When WCoAs (P4/nmm) is calculated with LDA, the average volume per atom is 13 A^3/atom.